With rev-vdW-DF2, we obtain for OH adsorbed on F-precovered Ir(111) with 13.6 F atoms per nm² (1.03 nm² surface supercell) a minimum bond length from adsorbed-species oxygen to surface iridium of 2.09 Å and an adsorbate O–H bond length of 1.01 Å.